We ran harmonic transition-state theory on RPBE//rev-vdW-DF2 on the reaction Rh(hfac)(CO)2* + H* → Rh(CO)2* + Hhfac* on Rh(111) precovered with 7.6 H per nm² (1.57 nm² cell, Hhfac: hexafluoroacetylacetone (enol), hfac: hexafluoroacetylacetonate) (remark: the barrier may be too low, as DFT didn't follow the whole path; DFT didn't follow the whole path; may be too fast, as any rise to the separated fragments isn't counted) and found that its 200 °C forward rate constant per site at unit coverages, log10(k/s⁻¹) is 4.4, its 300 °C forward rate constant per site at unit coverages, log10(k/s⁻¹) is 6.1 and its 400 °C forward rate constant per site at unit coverages, log10(k/s⁻¹) is 7.2.
We ran harmonic transition-state theory on r2SCAN+rVV10//rev-vdW-DF2 on the reaction SiH3N(CH3)2* → N(CH3)2* + SiH3* on Si-terminated IrSi(011) (axes b < a < c) precovered with 7.6 Si per nm² (1.57 nm² cell) (remark: the same calculation in rev-vdW-DF2 missed its lab check on clean surfaces' barriers; may be too fast, as any rise to the separated fragments isn't counted) and found that its log10 of the forward rate constant in s⁻¹ at 200 °C is 8.3, its log10 of the forward rate constant in s⁻¹ at 300 °C is 9.0, its log10 of the forward rate constant in s⁻¹ at 400 °C is 9.5 and its common logarithm of the reaction probability per molecule striking the surface from the gas at 300 °C is -0.2.